DFT results

compound; symmetry; system; functional; remark; result
Hf5MnSb2; C2/c, monoclinic; neutral manganese monovacancy, 32-atom supercell, elemental reference states; DFT (r2SCAN); doubtful; defect formation enthalpy ΔHf 3.0 eV
TiNb2Mo6 (001) surface; P-1, triclinic; slab thickness = 15.1 Å; DFT-LDA; -; WF 3.8 eV
Hf2CrSi2; P4/mbm; neutral Hf vacancy, 30-atom cell; DFT (PBEsol); -; "mean outward displacement of first-shell atoms from the defect site -0.045 angstrom; maximum host-atom displacement 0.238 angstrom"
Ag2ZnF5; Cmcm; (010) surface, 10.8 Å film; HISS; -; WF 8.4 eV
InSnSb; P3m1; (11-20) surface, 10.7 Å film; hybrid DFT (HSE06); -; N(E) within ~0.2 eV of EF 0.351 states/eV per atom
MnRhIrSi; F-43m, cubic; -; DFT (PBEsol); -; "N(E) within ~0.4 eV of EF 0.599 states/eV per atom; spin polarization near the Fermi level -17.44 %; largest local magnetic moment (spin contribution) 3.618 μ_B"
Pt2In3Ga; Pn-3m; -; PET-OMat-S (machine-learned potential); -; "G_VRH 21.47 GPa; Young's modulus (Voigt–Reuss–Hill average) 59.53 GPa; Γ-point frequency of the computational cell's topmost phonon branch 169.2 cm-1; excess enthalpy over a mechanical mixture of Fm-3m PtIn2 and Fm-3m PtGa2 39.38 meV atom⁻¹; ν (Hill average) 0.387; longitudinal sound velocity vl (polycrystalline) 3.360 km/s"
Ti6PtGe2; P-62m, hexagonal; -; DFT (r2SCAN); -; "a-axis lattice constant 7.197 angstrom; cell length c 3.292 angstrom; calculated density 7.056 g/cm³; mean nearest-neighbour (NN) spacing 2.631 angstrom; minimum atomic pair distance r_min 2.536 angstrom"